Co(CH2CHCH2)(CO)3(a) → Co(CO)3(a) + CH2CHCH2(a), CoSi2(110), Co/Si termination by r²SCAN+rVV10//rev-vdW-DF2 (remark: the same calculation in rev-vdW-DF2 missed its lab check; an adsorbed state has a lower form, perhaps behind a barrier; the path may rise further; only an estimate, as no saddle converged; further bonds break past the saddle) → activation barrier from the adsorbed reactant 0.14 eV
α-niobium dioxide (I41/a), Li_{i} center by HSE06 hybrid DFT → distance from the Li atom to its nearest neighbour, O (charge +1) 1.82 Å, distance from the Li atom to its nearest neighbour, O (charge 0) 1.82 Å
Mn2 supported on H-capped Si(111), with a single H atom per top-layer Si atom, lowest-energy motif found, surface reactions not excluded by HSE06+D3(BJ)//r²SCAN+rVV10 (remark: the same calculation in r2SCAN+rVV10 missed its lab check; an atom lies within the surface; includes the cost of raising sunken adatoms to the surface; it reacts with the surface, and a lower structure may well be missing; its magnetic state differs between methods) → binding energy per atom against isolated adatoms (positive if bound) 0.76 eV
theta-aluminum oxide (C2/m), Va_{Al}-N_{O} associate, charge 0, spin 1, on the Al site with 4 O at a mean 1.77 Å and the O site with 3 Al at a mean 1.83 Å, about Cs symmetry, nucleus: O with 4 Al at 1.79 to 2.02 Å, 3.2 Å from the atom with the most spin by r²SCAN on HSE06 geometries → quadrupole coupling eQVzz/h of ¹⁷O 0.79 MHz, net spin on the atom (in its Voronoi cell) 0.014 electrons